Calculated properties

[hybrid DFT (HSE06)] O vacancy near the amorphous SiO₂/amorphous InGaZnO₄ interface (model 2), d = 1.2 Å from interface 1 into a-InGaZnO₄, first shell 1 In / 2 Zn (remark: one site in one model; shallow levels aren't counted; the defect moves or rebonds away from this site; a nearby site is lower; a lower structure may be missing): stable charge across the gap of amorphous InGaZnO4 = 2 e
[DFT (r2SCAN)] O-deficient site (V_O) with 2 F added, close to the a-Al₂O₃/a-InGaZnO₄ interface, depth in a-InGaZnO₄ = 1.6 Å, relative to interface 2 (remark: one site in one model; shallow levels aren't counted): stable charge across the gap of amorphous InGaZnO4 = 0.00 e